First-principles data

Hf$_3$N$_2$ (R3m); r2SCAN meta-GGA; compression modulus: 212 GPa